First-principles data

Compound  Space group  Case  Method  Remark  Result  experiment
intermetallic Zr2PdGa  P4/mmm  -  PET-OMat-S (machine-learned potential)  -  volume 19 Å³ per atom  -
GaAl2P3  P63mc  neutral P vacancy (next to 3 Al and 1 Ga), 36-atom cell, from the pure elements  WC  doubtful: it includes the strain energy of another functional's geometry  formation energy 4.0 eV  -
H4CuBO4Cl  P4/n  neutral Cl-on-Cu antisite, 44-atom cell  r2SCAN+D3(BJ)  doubtful  calculated gap between filled and empty levels 0.348 eV  -
Cr2RhN (chromium rhodium nitride)  R3m  (11-20) surface plane, 5.4 Å thick layer  r2SCAN+rVV10  doubtful  density of states within about 0.2 eV of the Fermi level 0.821 states/eV per atom  -
La3SnSb2  Immm  -  HISS  -  density of states within about 0.4 eV of the Fermi level 0.435 states/eV per atom  -
SrLaNiO4 (strontium lanthanum nickel oxide)  I4mm  (100) surface plane, 9.5 Å thick layer  HSE12  -  calculated band gap 0.0 eV  -
PdSeS  P3m1  sheet, 2 layers  r2SCAN+D3(BJ)  -  cleavage energy 0.6 J/m²  -
InAg2BSe4  I-4  Bi(Se), site fraction 1/16  DFT-r2SCAN  -  net spin moment of the cell 1 μB  -
21R-SiC  R3m  Bi substituting for Si (site 2 of 7), 14.3% Bi  DFT (LDA)  -  net spin moment of the cell 0.995 μB; largest spin moment on one atom 0.707 μB  -
BaCu2GaSe4  I-42m  neutral Ga-on-Se antisite, 32-atom cell  DFT-r2SCAN  -  mean outward shift of the defect site's first shell of neighbours 0.074 Å; largest shift of a host atom 0.268 Å  -
HfAuN (hafnium gold nitride)  R-3m  (10-11) surface plane, 12.1 Å thick layer  MGGAC  doubtful: the cells may differ in a second way, such as a distortion that only some of them made, so their differences needn't come from the stated change  ionization energy 4.7 eV  -
Ge5Si2  Cm  As(Si) (site 3 of 4), site fraction 1/12  DFT-r2SCAN  -  calculated widest gap near the Fermi level 0.353 eV; calculated gap between filled and empty levels 0.000 eV  -
Ti3TaGa2C2  P3m1  -  r2SCAN+SOC  -  density of states within about 0.2 eV of the Fermi level 0.351 states/eV per atom  -
USAs  P4/nmm  -  HISS  -  largest spin moment on one atom 2.438 μB  ordered moment 1.2 μB (ZrSiS type, for U)
Pb3Mg3P2TeO14  P321  Ti(P), site fraction 1/4  HISS  -  calculated widest gap near the Fermi level 3.378 eV; calculated gap between filled and empty levels 1.653 eV; net spin moment of the cell 1 μB; largest spin moment on one atom 0.234 μB  undoped Pb3Mg3P2TeO14 (trigonal, P321): band gap 4.96 eV
Mg7Sn  I4/mmm  Bi substituting for Sn, 1 in 9  DFT-r2SCAN  -  substitution energy 0.1 eV  -
MnNi2  -  (001) film, about 11 Å thick ({100} on the underlying cubic axes)  DFT-HSE06  -  density of states within about 0.2 eV of the Fermi level 0.200 states/eV per atom; spin polarisation near the Fermi level 11.31 %; largest spin moment on one atom 4.125 μB  -
Ga3N2As  P63mc  neutral V(Ga) (next to 3 N), supercell of 48 atoms  B3PW91  -  calculated gap between filled and empty levels 0.000 eV  -
ordered InTe0.25Se0.5S0.25  Pm  -  rev-vdW-DF2  doubtful: the gap is so narrow that the bands may be inverted  hole mass (harmonic mean over directions) 0.102 m_e  -
intermetallic Ti5WCo4  P4/mmm  -  EAM (force field)  -  bulk modulus 143 GPa  -
Cr3NbTi2N6  P3m1  -  optPBE-vdW  -  density of states within about 0.4 eV of the Fermi level 0.482 states/eV per atom; spin polarisation near the Fermi level 19.99 %; largest spin moment on one atom 2.521 μB  -
FeCo2  C2/m  (110) surface, 13.6 Å film  HSEsol  -  work function 4.1 eV  -
MnZnTi2O6 (manganese zinc titanium oxide)  R3  In(Zn), site fraction 1/4  DFT (LDA)  -  calculated widest gap near the Fermi level 1.009 eV; calculated gap between filled and empty levels 0.000 eV  -
MgAsSe3  R-3  -  r2SCAN+D3(BJ)  -  electron effective mass 0.56 electron masses  -